Calculated properties

Crystal	Space group	Functional	Remark	Hole mass (harmonic mean over directions) [m_e]
SnPb$_2$MgTe$_3$S	Pm, #6	r2SCAN+rVV10	doubtful: the gap is so narrow that the bands may be inverted	0.092